Computed values

At the CCSD(T)//PBE0-D3(BJ) level, the gas-phase reaction WO2Me2 → WO2Me + Me shows a bond dissociation enthalpy at 298 K of 338.9 kJ/mol. According to r2SCAN-D4//PBE0-D3(BJ), the gas-phase reaction Y(NiPr2)3 → Y(NiPr2)2 + NiPr2 (remark: not checked against measurements) has a bond dissociation enthalpy at 298 K of 346.3 kJ/mol. According to ωB97M(2)//PBE0-D3(BJ), the gas-phase reaction Zr(SiMe3)Cl3 → ZrCl3 + SiMe3 (remark: not checked against measurements) has a bond dissociation enthalpy at 298 K of 232.4 kJ/mol. At the PBE0-D3(BJ) level, the gas-phase reaction Nb(SiMe3)Cl4 → NbCl4 + SiMe3 (remark: not checked against measurements) shows a bond dissociation enthalpy at 298 K of 150.5 kJ/mol and an entropy of reaction at 298 K and 1 bar of 177 J/(mol K). According to ωB97M-V//PBE0-D3(BJ), the gas-phase reaction WF5(NH2) → WF5 + NH2 (remark: not checked against measurements) has a bond dissociation enthalpy at 298 K of 318.4 kJ/mol, a ΔG (298 K, 1 bar) of 264 kJ/mol, a ΔG (500 K, 1 bar) of 228 kJ/mol and a ΔG (700 K, 1 bar) of 193 kJ/mol. According to CCSD(T)//PBE0-D3(BJ), the gas-phase reaction Si(NH2)3(NMe2) → Si(NH2)3 + NMe2 (remark: not checked against measurements) has a bond dissociation enthalpy at 298 K of 421.4 kJ/mol. At the CCSD(T)//PBE0-D3(BJ) level, the gas-phase reaction TaMeCl4 → TaCl4 + Me shows a bond dissociation enthalpy at 298 K of 226.0 kJ/mol. At the PBE0-D3(BJ) level, the gas-phase reaction BMe2(hfac) → BMe2 + hfac (hfac: hexafluoroacetylacetonato) (remark: not checked against measurements) shows a bond dissociation enthalpy at 298 K of 538.6 kJ/mol and an entropy of reaction at 298 K and 1 bar of 230 J/(mol K).